Computed values

V2N (space group P-31m), B trapped at a vacancy of V, B next to 1 N, including the vacancy's formation, B taken from α-rhombohedral B, removed V referred to the pure element by RPBE on rescaled r2SCAN geometries (remark: not checked against measurements) => dissolution energy neglecting zero-point vibrations 2.84 eV
GaMe3 adsorbed on bare monoclinic ZrO2(001), adsorbed as the whole molecule, 0.93 per square nanometre by r2SCAN+rVV10 (remark: the surface is metastable, as it has a lower form) => shortest adsorbate–surface C–Zr distance 2.59 Å, shortest adsorbate–surface Ga–O distance 1.96 Å, largest change in d(Ga–C) from the free to the adsorbed molecule 0.136 Å, largest change in d(C–H) from the free to the adsorbed molecule 0.012 Å
monoclinic hafnia (space group P21/c, monoclinic), Sr–H defect pair (Sr_Hf–H_i), lowest-energy configuration for each charge state by HSE06 (remark: not checked against measurements) => V_rel (q = -1, EF = VBM) 13.7 Å³, relaxation volume ΔV_rel of the -1 charge state, Fermi energy at the conduction band edge 13.7 Å³, slope of defect formation energy vs. (001) biaxial tensile strain, charge state -1, Fermi level at VBM -313 meV/%, dE_f/dε (uniaxial stress ∥ [100], tensile ε > 0, q = -1, EF = E_VBM) -129 meV/%
octafluorocyclobutane adsorbed on bare Ta(110), coverage 0.81 per nm², intact by rev-vdW-DF2 (remark: the same calculation in r2SCAN+rVV10 missed its lab check) => Ead (negative values indicate attraction to the surface) -0.26 eV